Computed values

compound & case & functional & remark & result \\
\hline
O vacancy with added N near the interface of SiO2 on the (001) surface of Si (model 2) & 0.8 angstroms inside the silicon from interface 1 & HSE06 & one site in one model & total spin magnetisation in charge state -1 0.00 μB; distance from the N atom to its nearest bonded neighbor, Si, in the -1 charge state 1.628 Å; IAO partial charge on N (charge state -1) -1.15 e \\
bare InP(110) & C atom (in C2H6Al; bonded to 3 H and Al; C-Al 1.98 Å) of the adsorbed product of the step AlMe3 → AlMe2* + Me*, coverage 0.68 per nm² & PBEsol ΔSCF on r2SCAN+rVV10 geometries & not checked against measurements; the product may have lower forms & C 1s binding energy shift relative to C bonded to 3 H and Al in gas-phase trimethylaluminum -1.00 eV \\
(101) surface of low cristobalite (SiO2) carrying 2.4 Me3SiO and 2.4 OH groups per nm² & band of the Si-O stretch of O bonded to Hf and Si (mixed with the Hf-O stretch of O bonded to Hf and Si; one mode per cell) at the reacting site after the step O-H* + HfCl4 → O-HfCl3* + HCl, slab model with a cell area of 1.6 nm² & rev-vdW-DF2 & one of several forms of this termination; the product may have lower forms & average length of the stretching bonds 1.644 Å \\
Ga-Zn-O in the amorphous phase (Ga:Zn at. ratio 1:5) & Zn atom (bonded to 3 O; to 4 O without the defect; 3.96 Å from the defect) at interstitial H (charge -1; as a hydroxyl; nearest metals Zn at 2.4 Å, Zn at 2.5 Å, Zn at 2.5 Å, Zn at 2.6 Å and Ga at 2.8 Å) & r2SCAN & such values missed their lab check; a learned potential made the glass; metals trap two of the electrons, and in HSE06 such forms are almost never as stable as charge +1; includes a lasting rearrangement of the glass & ⁶⁷Zn NQCC (C_Q) 48.7 MHz; EFG asymmetry parameter η 0.27 \\
In/θ-TaN(0001) (single adatom, clean Ta-terminated surface) & - & transition-state theory on RPBE with rev-vdW-DF2's prefactor & the same calculation in r2SCAN+rVV10 missed its lab check on barriers; only a scale, as the barrier is under 3 kT & hopping rate per path in the easiest direction at 25 °C 1e+11 s⁻¹; hopping rate per path in the easiest direction at 100 °C 1.7e+11 s⁻¹; hopping rate per path in the easiest direction at 250 °C 3.1e+11 s⁻¹; hopping rate per path in the easiest direction at 400 °C 4.3e+11 s⁻¹ \\
monoclinic Ga2O3 & complex of an O vacancy and Li replacing Ga, 3 Ga around the O site (mean 1.91 Å) and 6 O around the Ga site (mean 2.00 Å), M = 1 μ_B for charge -1, 0 μ_B for charge -2, charge -2 in its metastable form & DD-r2SCAN & one charge is never the lowest (negative U); one vibration describes it poorly; the host also self-traps holes; such barriers missed their lab check, and real ones can be far lower & non-radiative hole-capture barrier by Marcus theory, starting from charge state -2 1.01 eV \\
Sc_Hf defect in a free-standing 1T-HfS2 monolayer & - & r2SCAN+rVV10 & a shallow level, mostly set by the cell's size; depends on the cell's size; such values missed their lab check & charge-state transition level (-1/0) referenced to the VBM 0.22 eV; charge-state transition level (-1/0) under the CBM 1.40 eV; defect level ε(0/-1) with respect to the vacuum level -6.49 eV \\
Si/Ti-terminated Ti5Si3(0001) with one Si atom 5.1 Å below the surface replaced by Ge & - & BEEF-vdW on rescaled rev-vdW-DF2 geometries & the same calculation in rev-vdW-DF2 missed its lab check on pure metals; run without spin, though it may be magnetic & Ge-for-Si substitution energy vs. solid germanium and silicon 0.28 eV \\